Calculated properties

| Formula | System | Method | Shortest non-bonded adsorbate H to surface C distance [angstrom] |
|---|---|---|---|
| SiH3(NiPr2) on substrate-free graphene | not dissociated, surface concentration 0.77E14 cm-2 | r2SCAN+rVV10 | 2.76 |